Calculated properties

* LuAg$_2$In in Fm$\bar{3}$m, same cell size and shape as ScAg$_2$In: DFT-PBEsol electron-phonon coupling constant λ 0.328, electrons' mean free path at 300 K 9.942 nm
* Cu2ZnBr4 in I-42m: DFT-PBEsol (remark: without LO-TO splitting) highest zone-center phonon 208 cm-1